{"compound": "Cs3Na2PuCl9", "space_group": "No. 164", "method": "r2SCAN+rVV10", "mean atomic volume [Å3/atom]": 30.8}
{"compound": "wurtzite-derived Mg2PN3", "method": "DFT (r2SCAN)", "shear modulus [GPa]": 94.3, "Young's modulus of elasticity [GPa]": 237, "transverse contraction ratio": 0.26, "ρ [g/cm^3]": 3.12, "B [GPa]": 159, "A_U": 0.45}
{"compound": "Li6HO(PO4)", "space_group": "F-43m", "method": "r2SCAN shifted to the HSE06 gap", "RI (long-wavelength limit)": 1.61, "ε_∞": 2.59, "RI at 589 nm": 1.63, "Abbe's number": 35, "direct absorption edge (α = 1 μm⁻¹) [eV]": 5.95, "calculated E_onset − E_g [eV]": 0.17}
{"compound": "TiCo6P4", "space_group": "No. 187", "method": "DFT (r2SCAN)", "ρλ product along the least favorable axis [×10⁻¹⁶ Ω m²]": 51.6, "charge-current spin polarization P_j [%]": 97}
{"compound": "RbHgClF2", "space_group": "No. 123", "method": "DFT (r2SCAN)", "mean atoms-in-molecules (AIM) charge on Rb [e]": 0.90, "mean atoms-in-molecules (AIM) charge on Hg [e]": 1.21, "mean atoms-in-molecules (AIM) charge on Cl [e]": -0.62, "mean atoms-in-molecules (AIM) charge on F [e]": -0.74}
{"compound": "TiCoPdAl", "space_group": "No. 216", "method": "DFT (r2SCAN)", "N(E_F) [per eV per atom]": 0.39}
{"compound": "La5PtSb2", "space_group": "No. 55", "method": "r2SCAN+rVV10", "ρλ product along the least favorable axis [×10⁻¹⁶ Ω m²]": 63.5}
{"compound": "BaCuF6", "space_group": "R-3m", "method": "DFT (r2SCAN)", "reflectivity at 450 nm [%]": 16, "reflectivity at 550 nm [%]": 14, "reflectivity at 633 nm [%]": 13, "reflectivity at 650 nm [%]": 12}
{"compound": "Ni2RhGe", "space_group": "P4/mmm", "method": "DFT (r2SCAN)", "imaginary part of the interband dielectric function at 0.5 eV": 66, "imaginary part of the interband dielectric function at 0.75 eV": 48, "imaginary part of the interband dielectric function at 1 eV": 57, "imaginary part of the interband dielectric function at 1.25 eV": 49, "imaginary part of the interband dielectric function at 1.5 eV": 41, "imaginary part of the interband dielectric function at 2 eV": 31}
{"compound": "YNi4Ga6", "space_group": "P-6m2", "method": "DFT (r2SCAN)", "real part of the relative permittivity at 633 nm": -6.7, "optical dielectric constant (imaginary part, 633 nm)": 20}
{"compound": "SrTiF6", "space_group": "R-3m", "method": "r2SCAN with spin–orbit coupling", "spin-splitting energy ΔE (VB) [meV]": 0.00, "linear-in-k valence-band spin-splitting parameter [eV Å]": 0.00, "spin splitting Δ_CB [meV]": 0.00, "spin-splitting strength α in the conduction band [eV Å]": 0.00}
{"compound": "C38H38O4", "space_group": "No. 2", "method": "hybrid DFT (HSE06)", "calculated minimum direct band gap [eV]": 4.02, "calculated band gap including spin-orbit coupling [eV]": 3.85}
{"compound": "NaFeHfS3", "space_group": "No. 2", "method": "DFT (r2SCAN)", "magnetization M [μB/atom]": 0.00}
{"compound": "YPdAl3", "space_group": "No. 62", "method": "DFT (r2SCAN)", "imaginary part of the interband dielectric function at 3 eV": 16, "imaginary part of the interband dielectric function at 5 eV": 7.4}
{"compound": "TaNb5Sb2", "space_group": "P-4m2", "method": "DFT (r2SCAN)", "DOS(E_F) (with SOC) [per eV per atom]": 0.31}
{"compound": "C8H13NO3S", "space_group": "P21", "method": "r2SCAN+rVV10", "d_NN(H–N) [angstrom]": 1.02, "d_NN(C–H) [angstrom]": 1.09, "d_NN(C–O) [angstrom]": 1.20, "d_NN(C–S) [angstrom]": 1.79}
{"compound": "Ca3Sn2", "space_group": "No. 127", "method": "DFT (r2SCAN)", "electric field gradient V_zz at Sn [×10²¹ V/m²]": -13.6, "Sn-site field-gradient asymmetry parameter": 0.92}
{"compound": "YZnAsO", "space_group": "No. 166", "method": "DFT (r2SCAN)", "Y 4d PDOS per atom integrated over occupied states": 1.4, "mean energy of the filled yttrium 4d states measured from the valence band edge [eV]": -4.74, "Zn 3d PDOS per atom integrated over occupied states": 10, "mean energy of the filled zinc 3d states measured from the valence band edge [eV]": -7.69, "As 4s PDOS per atom integrated over occupied states": 1.7, "mean energy of the filled arsenic 4s states measured from the valence band edge [eV]": -11.44}
{"compound": "BaRhSn2Ge", "space_group": "No. 107", "method": "DFT (r2SCAN)", "remark": "metallic, and in good metals electrons carry most of the heat", "ratio of bulk modulus to shear modulus": 2.18, "longitudinal elastic wave velocity (v_l) [km s⁻¹]": 3.92, "speed of sound (transverse waves) [km s⁻¹]": 2.09, "mean sound velocity v_m [km s⁻¹]": 2.33, "characteristic Debye temperature Θ [K]": 239, "minimum lattice thermal conductivity [W/mK]": 0.53}
{"compound": "Mg3ZnSn2", "space_group": "Ibam", "method": "DFT (r2SCAN)", "imaginary part of the interband dielectric function at 0.5 eV": 31, "imaginary part of the interband dielectric function at 0.75 eV": 18, "imaginary part of the interband dielectric function at 1 eV": 12, "imaginary part of the interband dielectric function at 1.25 eV": 9.8, "imaginary part of the interband dielectric function at 1.5 eV": 11, "imaginary part of the interband dielectric function at 2 eV": 46}
{"compound": "Ba4BiOTe", "space_group": "No. 63", "method": "r2SCAN+rVV10", "Fermi-level DOS projected onto Ba 5d orbitals (per eV per Ba atom)": 1.03, "Fermi-level DOS projected onto Bi 6s orbitals (per eV per Bi atom)": 0.014, "Fermi-level DOS projected onto Bi 6p orbitals (per eV per Bi atom)": 0.11, "Fermi-level DOS projected onto O 2p orbitals (per eV per O atom)": 0.066, "Fermi-level DOS projected onto Te 5s orbitals (per eV per Te atom)": 0.012, "Fermi-level DOS projected onto Te 5p orbitals (per eV per Te atom)": 0.053}
{"compound": "Na3Ag3CuCl8", "space_group": "No. 12", "method": "hybrid DFT (HSE06)", "largest absolute integrated magnetization in any Cu atomic sphere [Bohr magnetons]": 0.68}
{"compound": "MgPd2As", "space_group": "Cmcm", "method": "DFT (r2SCAN)", "ρλ product along the least favorable axis [×10⁻¹⁶ Ω m²]": 22.5}
{"compound": "TaMo3", "space_group": "No. 74", "method": "DFT (r2SCAN)", "electric field gradient V_zz at Ta [×10²¹ V/m²]": 2.01, "Ta-site field-gradient asymmetry parameter": 0.44, "magnitude of e²qQ/h at the Ta site [MHz]": 154, "highest NQR transition frequency for Ta [MHz]": 32.3}
{"compound": "HfIr4Zn2Ga", "space_group": "No. 123", "method": "DFT (r2SCAN)", "imaginary part of the interband dielectric function at 3 eV": 16, "imaginary part of the interband dielectric function at 5 eV": 10}
{"compound": "Cs2Fe(SO4)2·6H2O", "space_group": "No. 14", "method": "r2SCAN+U", "ratio of bulk modulus to shear modulus": 2.98, "longitudinal elastic wave velocity (v_l) [km s⁻¹]": 3.65, "speed of sound (transverse waves) [km s⁻¹]": 1.76, "mean sound velocity v_m [km s⁻¹]": 1.98, "characteristic Debye temperature Θ [K]": 259, "minimum lattice thermal conductivity [W/mK]": 0.77}
{"compound": "CaLaInGa", "space_group": "F-43m", "method": "DFT (r2SCAN)", "reflectivity at 450 nm [%]": 67, "reflectivity at 550 nm [%]": 69, "reflectivity at 633 nm [%]": 62, "reflectivity at 650 nm [%]": 60}
{"compound": "CsRbI2", "space_group": "No. 123", "method": "r2SCAN+rVV10", "electric field gradient V_zz at Cs [×10²¹ V/m²]": -1.27, "Cs-site field-gradient asymmetry parameter": 0.00, "magnitude of e²qQ/h at the Cs site [MHz]": 0.105, "highest NQR transition frequency for Cs [MHz]": 0.023, "electric field gradient V_zz at Rb [×10²¹ V/m²]": 0.44, "Rb-site field-gradient asymmetry parameter": 0.00}
{"compound": "V3FePd12", "space_group": "No. 123", "method": "DFT (r2SCAN)", "saturation magnetic polarisation J_s [T]": 0.30, "spin polarisation P(E_F) [%]": 1}
{"compound": "Cr5B2P", "space_group": "No. 140", "method": "DFT (r2SCAN)", "electric field gradient V_zz at B [×10²¹ V/m²]": 0.29, "B-site field-gradient asymmetry parameter": 0.31, "magnitude of e²qQ/h at the B site [MHz]": 0.284, "highest NQR transition frequency for B [MHz]": 0.144, "electric field gradient V_zz at P [×10²¹ V/m²]": 3.02, "P-site field-gradient asymmetry parameter": 0.00}
{"compound": "CaNi5Ge3", "space_group": "No. 127", "method": "DFT (r2SCAN)", "incompressibility [GPa]": 126}
{"compound": "TiMnNiGa", "space_group": "No. 216", "method": "DFT (r2SCAN)", "CIELAB lightness L*": 78, "CIELAB a* (+ red, − green)": 3, "CIELAB b* (+ yellow, − blue)": 1, "C*_ab": 3}